DFT results

compound & symmetry & expt. & functional & result \\
\hline
Li2PbO2 & C2/c & - & r2SCAN meta-GGA & net moment 0.0 μB per atom \\
K2Pt3 & P63/mmc & - & r²SCAN+rVV10 & density 9.16 g/cm³; cohesive energy 4.10 eV/atom; states at Fermi level 0.59 per eV per atom \\
PScSe4Th2 & C2/c & - & GGA-PBEsol & rise of pressure for each kelvin at fixed volume and 300 K by PBEsol 2.05 MPa/K \\
high-pressure Ama2 lithium tetrahydridoborate & - & LiBH4 (Pnma): formation enthalpy -190.8 kJ/mol (298 K) & GGA-PBE & energy of formation -0.3 eV per atom \\